Simulation summary

When KGaGeO4 [I-4] (I-4 order with 33% unlike pairs) is calculated with vdW-DF2 (remark: doubtful: it includes the strain energy of another functional's geometry), the energy measured from that of the I4̄ ordering with an unlike-pair fraction of 100% is 60.69 meV/atom.

We ran B1WC on CsRbOsO4 [I-4] (I-4 order with 78% unlike pairs) (remark: doubtful: it includes the strain energy of another functional's geometry) and found that its energy measured from that of the I4̄ ordering with an unlike-pair fraction of 100% is -0.877 meV/atom.

We ran WC on LiBGeS₄ [C2] (remark: doubtful: it includes the strain energy of another functional's geometry) and found that its energy measured from that of the I4̄ ordering with an unlike-pair fraction of 100% is 126.8 meV/atom.